Computed values

clean RuAl(110) surface, surface Ru atom (bonded to 6 Al and 4 Ru, and to 3 C and Ru of the adsorbate; 0.4 Å above the adsorbate-free surface's top heavy atom) beside intact adsorbed Ru(EtCp)2, adsorbate coverage of 1.00 per nm²
functional: r²SCAN ΔSCF on r²SCAN+rVV10 geometries
remark: its lab check passed, but had no case like this; partly dissociated, with a bond stretched by over 18%; at best metastable, as a reacted form is lower
XPS chemical shift of Ru 3d5/2 from the substrate component: 0.79 eV
initial-state Ru 3d5/2 chemical shift referenced to the substrate signal: 0.81 eV
final-state component of the Ru 3d5/2 CLS (referenced to the substrate line): -0.02 eV